Simulation summary

Sn₄SrSe₆ (#1)
functional: r²SCAN+rVV10
elastic stiffness constant C11: 59.2 GPa
elastic stiffness constant C12: 9.7 GPa
elastic stiffness constant C13: 14.8 GPa
elastic stiffness constant C22: 45.3 GPa
elastic stiffness constant C23: 9.3 GPa
elastic stiffness constant C33: 55.5 GPa

PbSr₄Te₅ (#139)
functional: r²SCAN+rVV10
elastic stiffness constant C11: 68.2 GPa
elastic stiffness constant C12: 36.1 GPa
elastic stiffness constant C13: 10.1 GPa
elastic stiffness constant C33: 93.0 GPa
elastic stiffness constant C44: 14.7 GPa
elastic stiffness constant C66: 42.4 GPa

SnAl₂Ba₃Si (#44)
functional: DFT-r2SCAN
elastic stiffness constant C11: 84.7 GPa
elastic stiffness constant C12: 15.4 GPa
elastic stiffness constant C13: 17.8 GPa
elastic stiffness constant C22: 62.7 GPa
elastic stiffness constant C23: 21.2 GPa
elastic stiffness constant C33: 62.4 GPa

RbOH (P21/m)
functional: DFT-r2SCAN
elastic stiffness constant C11: 42.1 GPa
elastic stiffness constant C12: 20.1 GPa
elastic stiffness constant C13: 10.2 GPa
elastic stiffness constant C22: 38.3 GPa
elastic stiffness constant C23: 8.6 GPa
elastic stiffness constant C33: 32.3 GPa